We ran DFT (LDA) on SrAu$_{2}$ in Fd$\bar{3}$m and found that its minimum optical phonon frequency ω$_{min}$ at the Γ point (imaginary modes negative) is 61.48 cm⁻¹.